| crystal | symmetry | method | result |
|---|---|---|---|
| orthorhombic Rb3TaSe2Po2 | #42 | HSE | mean electron effective mass 0.91 electron masses |
| tetragonal LaRuIrP2 | #129 | r²SCAN | lattice constant a 4.226 Å; lattice constant c 9.508 Å |